Q: What does r2SCAN meta-GGA give for Si on Hf's site next to Sn on Hf's site in monoclinic HfO2 [P21/c] (in its lowest form at each charge) (remark: not checked against measurements)?
A: The (+1/0) level relative to the valence band maximum is 0.16 eV, the pressure dependence of the (+1/0) level above EV, d(ET − EV)/dP is -4 meV/GPa and the pressure derivative of the (+1/0) level depth below the conduction-band minimum is 10 meV/GPa.

Q: What does HSE06 hybrid DFT give for N_O in amorphous In-Ga oxide (In:Ga = 1:5) (at an O site originally bonded to Ga at 1.84 Å, Ga at 1.85 Å, Ga at 2.14 Å) (remark: a learned potential made the glass; not checked against measurements, and a related check on crystals missed; one site in one model)?
A: The (+1/-1) level relative to the valence band maximum is 2.36 eV.